Simulation summary

Compound	Symmetry	System	Functional	Mean atomic volume [Å^3/atom]
CrMn₂Co	Fm-3m	+1.6% (110) biaxial strain	DFT (r2SCAN)	13.2
SbSeCl	P6₃mc	-	rev-vdW-DF2	28.1
NiAg₂CuO₄	P2/m	-1% (001) biaxial strain	CHGNet 0.3.0 (machine-learned potential)	12.1
Al2GaTe3	C2/m	-	r2SCAN+D3(BJ)	31.1